Computed values

According to Meep, on r2SCAN, V6AlGe (space group Pm-3, #200) has a WGP extinction ratio at 248 nm of 27.9 dB and a wire-grid transmittance T at λ = 248 nm of 48 %. At the Meep, on r2SCAN level, ScTiO (space group P4/nmm, #129) shows a WGP extinction ratio at 248 nm of 19.9 dB and a wire-grid transmittance T at λ = 248 nm of 43 %. According to Meep, on r2SCAN, LiNpSb2 (space group P4/nmm, #129) has a WGP extinction ratio at 248 nm of 29.5 dB and a wire-grid transmittance T at λ = 248 nm of 46 %. According to Meep, on r2SCAN+rVV10, Ba4O3 (space group R-3m, #166) has a WGP extinction ratio at 248 nm of 12.2 dB and a wire-grid transmittance T at λ = 248 nm of 56 %. At the Meep, on r2SCAN level, Sc2NiSi (space group Amm2, #38) shows a WGP extinction ratio at 248 nm of 24.8 dB and a wire-grid transmittance T at λ = 248 nm of 44 %. According to Meep, on r2SCAN with the gap of HSE06, HoY3N4 (space group Pm-3m, #221) has a WGP extinction ratio at 248 nm of 17.0 dB and a wire-grid transmittance T at λ = 248 nm of 56 %. According to Meep, on PBEsol, L11 NiCu (space group R-3m, #166) (gap: HSE06, wavelength: 248, period: 100, width: 30, height: 150) has a WGP extinction ratio at 248 nm of 22.8 dB and a wire-grid transmittance T at λ = 248 nm of 45 %. According to Meep, on r2SCAN+rVV10, In3Te2 (space group R-3m, #166) has a WGP extinction ratio at 248 nm of 17.4 dB and a wire-grid transmittance T at λ = 248 nm of 44 %. At the Meep, on r2SCAN+U with the gap of HSE06 level, delafossite CuFeO2 shows a WGP extinction ratio at 248 nm of 37.9 dB and a wire-grid transmittance T at λ = 248 nm of 44 %. According to Meep, on r2SCAN, SnV6O12 (space group R-3, #148) has a WGP extinction ratio at 248 nm of 23.7 dB and a wire-grid transmittance T at λ = 248 nm of 47 %. According to Meep, on r2SCAN, YPdSi (space group Pmmn) has a WGP extinction ratio at 248 nm of 31.2 dB and a wire-grid transmittance T at λ = 248 nm of 45 %. At the Meep, on r2SCAN level, Ag6VF12 (space group R-3) shows a WGP extinction ratio at 248 nm of 5.8 dB and a wire-grid transmittance T at λ = 248 nm of 63 %. According to Meep, on r2SCAN, W2MnB2 (space group P4/mbm) has a WGP extinction ratio at 248 nm of 35.2 dB and a wire-grid transmittance T at λ = 248 nm of 45 %. At the Meep, on r2SCAN level, VFe6Ge (space group P4/mmm, #123) shows a WGP extinction ratio at 248 nm of 25.4 dB and a wire-grid transmittance T at λ = 248 nm of 48 %. At the Meep, on r2SCAN level, Dy2Fe14Al3 (space group R-3m, #166) shows a WGP extinction ratio at 248 nm of 19.3 dB and a wire-grid transmittance T at λ = 248 nm of 43 %. At the Meep, on r2SCAN level, Y3GaO (space group Cmcm) shows a WGP extinction ratio at 248 nm of 19.5 dB and a wire-grid transmittance T at λ = 248 nm of 44 %.